DFT (PBEsol) predicts that a N-on-O substitution in tetragonal Ag2O (silver oxide) (space group P42/nnm, tetragonal) (doped with 25% nitrogen and biaxially strained by -0.8% in the (001) plane) has a lattice constant a of 4.666 Å, an avg. dopant–NN distance (4 neighbors) of 1.993 Å and a volume change per atom of -1.862 %.

DFT (PBE) gives O substituting for N (next to 4 Ti and 2 Zr) in ZrTiN2 (space group P4/mmm) (12.5% O) a lattice constant a of 3.166 Å, a cell length c of 4.432 Å, an avg. dopant–NN distance (6 neighbors) of 2.347 Å and a volume change per atom of 0.774 %.